Calculated properties

Pu2Pt2In in P4/mbm was studied in r2SCAN+SOC (remark: not the ground state), where its DOS within ~0.2 eV of EF equals 1.184 states/eV per atom, its maximum site-projected spin moment equals 4.819 μB and its maximum on-site orbital magnetic moment (absolute value) equals 1.603 μB.

Within TM, intermetallic LaScTiIr2 in I-4m2, No. 119 is found to have a DOS within ~0.2 eV of EF of 0.940 states/eV per atom.

The (110) surface of Hf2MnRh in Fm-3m (4.5 Å film) was studied in HSE, where its DOS within ~0.2 eV of EF equals 0.582 states/eV per atom, its spin polarization near EF equals -26.35 % and its maximum site-projected spin moment equals 3.855 μB.

the (110) intermetallic MgScZr surface in I4mm, No. 107 (11.3 Å film) was studied in HSE, where its DOS within ~0.2 eV of EF equals 0.554 states/eV per atom.

Within mBEEF, the (110) surface of MoPt2SiGe2 in Pmc21 (9.9 Å film) is found to have a DOS within ~0.2 eV of EF of 0.409 states/eV per atom.

Within GGA-PBEsol, the (101) intermetallic Y3ScAg2 surface in P4/mmm, No. 123 (13.6 Å film) is found to have a DOS within ~0.2 eV of EF of 1.271 states/eV per atom.

Within r²SCAN, the (11-20) intermetallic Co4PtNi surface in P6/mmm, No. 191 (6.0 Å film) is found to have a DOS within ~0.2 eV of EF of 0.769 states/eV per atom, a spin polarization near EF of -66.25 % and a maximum site-projected spin moment of 2.102 μB.

Within LDA, the (001) surface of BaIrAs2 in Cmcm (9.0 Å film) is found to have a DOS within ~0.2 eV of EF of 0.599 states/eV per atom.

A (101) film of Zr2TiZn3 (about 12 Å thick ({310} on the underlying cubic axes), with Mg for the outermost Zn) was studied in GGA-PBEsol (remark: doubtful: the cells may be in different spin or electronic states, so their differences needn't come from the stated change), where its DOS within ~0.2 eV of EF equals 0.759 states/eV per atom.

Within HISS+SOC, the (010) intermetallic TiRh2 surface in Cmmm, No. 65 (11.8 Å film) is found to have a DOS within ~0.2 eV of EF of 0.559 states/eV per atom.

the (100) intermetallic Sc5In2Al surface in I4/mmm, No. 139 (6.7 Å film) was studied in HSE, where its DOS within ~0.2 eV of EF equals 0.862 states/eV per atom.

Within rVV10, a 2D form of Li2IrCl6 (lithium iridium chloride) in R-3, No. 148 (2 layers) is found to have a DOS within ~0.2 eV of EF of 0.703 states/eV per atom, a spin polarization near EF of -68.57 % and a maximum site-projected spin moment of 0.538 μB.

Within vdW-DF-C09, the (11-20) AsLa2Ni2P surface in P-6m2, No. 187 (8.1 Å film) is found to have a DOS within ~0.2 eV of EF of 0.357 states/eV per atom.

I2PdTe in P21/m, No. 11 was studied in r2SCAN+D3(BJ) (remark: doubtful: this method may have relaxed the cell to another structure than the given one), where its DOS within ~0.2 eV of EF equals 0.072 states/eV per atom.

the (001) intermetallic V3WCr surface in C2/m, No. 12 (11.7 Å film) was studied in r2SCAN+rVV10, where its DOS within ~0.2 eV of EF equals 0.934 states/eV per atom.

Within r2SCAN+SOC, the (101) surface of Hf4InSn in P4/mcc (8.6 Å film) is found to have a DOS within ~0.2 eV of EF of 0.752 states/eV per atom.